Calculated properties

| formula | system | theory | remark | result |
|---|---|---|---|---|
| V_O with NH added, near the amorphous HfO$_2$/amorphous InGaZn$_4$O$_7$ interface | 0.2 Å into the amorphous HfO2 from interface 1 | HSE06 | one site in one model; the passivant doesn't stay bonded at the defect; this method missed its lab check | isotropic hyperfine coupling constant A$_{iso}$ of the 14N nucleus with the most spin density, charge state +3 31.6 MHz |
| single oxygen vacancy flanked by 2 N that substitute for 2 O, near the interface of amorphous Al$_2$O$_3$ on amorphous InGaZnO$_4$ | 1.2 Å into the amorphous Al2O3 from interface 1 | HSE06 | one site in one model; this method missed its lab check | isotropic hyperfine coupling constant A$_{iso}$ of the 14N nucleus with the most spin density, charge state +1 27.6 MHz |